Q: What does r²SCAN give for Fe2HfSb (Fm-3m, cubic)?
A: The states at Fermi level with spin-orbit coupling is 0.29 per eV per atom.

Q: What does r²SCAN give for HfCoNiCu (Pmmm)?
A: The states at Fermi level with spin-orbit coupling is 0.20 per eV per atom and the cohesive energy with spin-orbit coupling is 5.00 eV/atom.

Task: estimate the r²SCAN result for La2MnPt7P3 (I-4m2).
Answer: states at Fermi level with spin-orbit coupling 0.41 per eV per atom and cohesive energy with spin-orbit coupling 5.45 eV/atom

Q: What does r²SCAN give for Ti2Pd3Au4 (C2/m, monoclinic)?
A: The states at Fermi level with spin-orbit coupling is 0.40 per eV per atom.